Calculated properties

| Compound | Space group | Case | Functional | Remark | Result |
|---|---|---|---|---|---|
| AsGa8P7Se32(013) surface | I222 | - | r²SCAN+rVV10 | - | surface energy γ 0.3 J m⁻² |
| CoGe2Hf2(001) surface | C2/m | - | the study of adsorption in HSE06+D4 (starting from r²SCAN's structures) | - | ΔE_ads of O (HSE06-D4) -1.495 eV |
| Cs2In4O7 | P-31m | - | r2SCAN | - | net magnetization 0.0 μ_B/atom |
| ThAl12 | I4/mmm | (001) surface | r2SCAN | - | surface energy γ 1.0 J m⁻² |
| MgO6Ti3 | R-3 | - | r²SCAN+U | - | maximum magnetic moment on an individual atom 0.45 μB; saturation magnetization 0.00 T; energy of the lowest non-ferromagnetic order relative to the ferromagnetic state -23 meV per magnetic atom |
| Ag7Cd16Ga9S32 | Cm | spin-restricted | r²SCANh | - | mean atomic volume 24 A^3/atom |
| As2BaFeIr(001) surface | I-4m2 | - | RPBE | - | oxygen adsorption energy calculated with the RPBE functional 0.025 eV; RPBE adsorption energy of OOH 2.27 eV; RPBE-calculated ΔE_ads(O) − ΔE_ads(OOH) -2.24 eV |
| Ba5Bi2O2 | C2/m | - | r²SCAN+rVV10 | - | mean atomic volume 34 A^3/atom |
| Sr2Cu3O5 | Cmmm | element: Cu | PBEsol+U+V (U and V by linear response) | - | band gap calculated with PBEsol+U+V 1.93 eV |
| NiAs-type SbTi(20-23) surface | - | - | r2SCAN | - | work function Φ 4.2 eV |
| BiGdNi | F-43m | - | r2SCAN | - | B0 85 GPa |
| Ga3Sc5 | I4/mcm | - | r²SCAN+rVV10 | the magnetic order is undecided | maximum magnetic moment on an individual atom 0.08 μB; saturation magnetization 0.05 T; abs((N_↑ − N_↓)/(N_↑ + N_↓)) at EF 1 %; energy of the lowest non-ferromagnetic order relative to the ferromagnetic state 1.3 meV per magnetic atom |
| InGaBr3 | P21/c | - | r²SCAN+rVV10 | - | formation energy per atom -0.8 eV atom⁻¹ |
| GaNi31 | I4/mmm | - | r2SCAN | - | net magnetization 0.7 μ_B/atom |
| Hf2MoO6(001) surface | P2_1/c | - | r²SCAN+rVV10 | - | work function Φ 4.9 eV |
| Ba15F24MgO4 | Cm | - | PBE0 | - | D_calc 4.66 g/cc; decomposition energy ΔEd (compound minus competing phases) 74 meV per atom |